First-principles data

Compound  Functional  Remark  Log10 of the compensating charge per cm³
crystal of WSe2 grown at anion share 0.3 and a temperature of 1100 °C, with niobium doping of 10^19.6 per cm³  VASP (PBEsol)  an upper limit  12